Simulation summary

rhombohedral LiInSe<sub>2</sub> (lithium indium selenide) in R-3m, rhombohedral, (10-10) surface, 11.2-Å-thick slab by r2SCAN -> work function 5.50 eV
(100)-oriented tetragonal Sc<sub>4</sub>SiTe<sub>3</sub> surface in I4/mmm, tetragonal, 8.5-Å-thick slab by MACE-MPA-0 (machine-learned potential) -> surface energy 0.41 J/m²
Mg6RhBi2 in P-62m, (10-10) surface, 7.0 Å film by HSE06 -> calculated band-gap energy 0.00 eV
monoclinic Hf<sub>2</sub>VS<sub>4</sub>Te<sub>2</sub> in C2/m, monoclinic, two-dimensional structure, layer number N = 1 by rVV10 -> DOS spin polarization near E<sub>F</sub> 80.02 %, largest on-site spin moment 1.423 μ_B
tetragonal Ag<sub>8</sub>Ge (silver germanide) in I4/mmm, tetragonal by HSE06 (remark: doubtful: it includes the strain energy of another functional's geometry) -> E<sub>form</sub> 0.05 eV per atom
Y3Se2 in R-3c by PBEsol+SOC -> average DOS within approximately ±0.2 eV of the Fermi level 0.834 states/eV per atom
V3Al in P4/mmm, (110) surface, 4.3 Å film by PBEsol+DMFT -> largest screened d-shell local moment in the paramagnetic phase 0.497 μ_B, maximum instantaneous local moment of a d shell 2.013 μ_B, ratio of the quasiparticle effective mass to the band mass 1.487
(001)-oriented monoclinic intermetallic PtCuZn<sub>3</sub> surface in C2/c, monoclinic, 6.5-Å-thick slab by PBEsol -> work function 4.74 eV
trigonal MgZn<sub>2</sub>N<sub>2</sub> (magnesium zinc nitride) in P-3m1, trigonal, (10-11) surface, 10.2-Å-thick slab by r2SCAN -> calculated band-gap energy 0.54 eV
(001)-oriented tetragonal intermetallic TiGa surface in I4<sub>1</sub>/amd, tetragonal, 4.8-Å-thick slab by SCAN+rVV10 -> average DOS within approximately ±0.2 eV of the Fermi level 1.381 states/eV per atom
tetragonal CaIrNiP<sub>2</sub> (calcium iridium nickel phosphide) in I-4m2, tetragonal, (100) surface, 5.9-Å-thick slab by PBEsol -> average DOS within approximately ±0.2 eV of the Fermi level 0.545 states/eV per atom
orthorhombic NbTe<sub>3</sub> (niobium telluride) in Cmcm, orthorhombic, two-dimensional structure, 2-layer-thick film by LDA -> average DOS within approximately ±0.2 eV of the Fermi level 0.450 states/eV per atom
orthorhombic AgBiSF<sub>2</sub> in Cmcm, orthorhombic by SevenNet-l3i5 (machine-learned potential) -> E<sub>form</sub> -1.37 eV per atom
Mg2Ir2Si in P4/mbm, (100) surface, 6.1 Å film by r2SCAN+SOC -> work function 3.89 eV
cubic Ti<sub>4</sub>Ag<sub>4</sub>Cu<sub>4</sub>AlGa<sub>3</sub> in P-43m, cubic by r2SCAN -> density 7.729 g/cc, mean nearest-neighbor separation 2.681 Å, cell length a 6.207 Å, average nearest-neighbor distance around Al (CN = 8) 2.676 Å, average nearest-neighbor distance around Ga (CN = 8) 2.692 Å
Mn2InTaO6 in R3, neutral Ta-on-In antisite, 40-atom cell, from the pure elements by r2SCAN+rVV10 -> energy of formation -0.47 eV
(100)-oriented orthorhombic intermetallic ZrRuAl surface in Cmcm, orthorhombic, 8.2-Å-thick slab by optPBE-vdW -> average DOS within approximately ±0.2 eV of the Fermi level 0.625 states/eV per atom
(110)-oriented cubic intermetallic NiBi<sub>2</sub> surface in Pa-3, cubic, 6.9-Å-thick slab by HSE06 -> work function 4.10 eV
monoclinic BaPdAsO<sub>5</sub> in C2/c, monoclinic by PBEsol -> calculated largest gap near E<sub>F</sub> 1.223 eV, calculated energy separation between the highest filled and lowest empty states 0.000 eV
tetragonal intermetallic PtPd<sub>5</sub>Ag<sub>4</sub> in P4/mmm, tetragonal, neutral O interstitial (O<sub>i</sub>), 40-atom supercell, elemental reference states by r2SCAN -> energy of formation 1.13 eV
tetragonal MgBeZn<sub>2</sub>O<sub>4</sub> (magnesium beryllium zinc oxide) in I-42m, tetragonal, (100) surface, 4.4-Å-thick slab by BEEF-vdW -> electron affinity (EA) 5.45 eV
hexagonal BaSrNi<sub>2</sub>O<sub>6</sub> (barium strontium nickel oxide) in P-6m2, hexagonal by TM -> E<sub>form</sub> -1.86 eV per atom
CuPd6AuSn4 in P-3m1, (10-10) surface, 11.7 Å film by HSE06 (remark: doubtful: it includes the strain energy of another functional's geometry) -> surface energy 1.14 J/m²
IrRh2Zn in I-4m2, neutral Rh-on-Zn antisite, 32-atom cell by r2SCAN -> average nearest-neighbor outward relaxation at the defect site -0.004 Å, maximum change in position of a host atom 0.017 Å
YAl<sub>3</sub>O<sub>6</sub> (yttrium aluminum oxide), (100) surface slab, film thickness ~10 Å, plane indexed on the ordered lattice by HISS -> ionization potential (IP) 6.62 eV
Co2PtNi8 in C2/m, (001) surface, 16.1 Å film by PBEsol -> work function 4.45 eV
rhombohedral intermetallic Au<sub>5</sub>Sn in R32, rhombohedral, Ga replacing Au (Ga<sub>Au</sub>) (next to 9 Au and 3 Sn), sublattice concentration 1/20 by HSE06 (remark: doubtful) -> average DOS within approximately ±0.4 eV of the Fermi level 0.222 states/eV per atom
trirutile Ta<sub>2</sub>VO<sub>6</sub>, Ru replacing vanadium (Ru<sub>V</sub>), sublattice concentration 1/4 by PBEsol+U (remark: not the ground state) -> total spin magnetic moment of the cell 9 μ_B, largest on-site spin moment 2.531 μ_B
monoclinic intermetallic AuCu<sub>2</sub>In<sub>4</sub> in C2/m, monoclinic by HISS -> average DOS within approximately ±0.2 eV of the Fermi level 0.310 states/eV per atom
cubic intermetallic ScZrRh<sub>2</sub> in Fm-3m, cubic by HSE06 -> calculated band-gap energy 0.00 eV
(010)-oriented monoclinic intermetallic Pd<sub>4</sub>Cu<sub>3</sub>In<sub>2</sub> surface in C2/m, monoclinic, 4.0-Å-thick slab by HISS -> work function 4.73 eV
monoclinic Pt<sub>3</sub>S<sub>2</sub>Se<sub>2</sub>Te<sub>2</sub> in C2/m, monoclinic by PET-MAD-S 1.6 (machine-learned potential) (remark: doubtful: it relaxed to a cell whose proportions differ from the given one's by over 8%) -> G<sub>Hill</sub> 18.49 GPa, Young's modulus (Voigt–Reuss–Hill average) 45.94 GPa, Poisson's ratio (Voigt–Reuss–Hill average) 0.242, polycrystalline P-wave velocity 2.572 km/s, transverse sound velocity v<sub>t</sub> of the polycrystalline aggregate 1.500 km/s, Debye temperature from elastic constants 172.1 K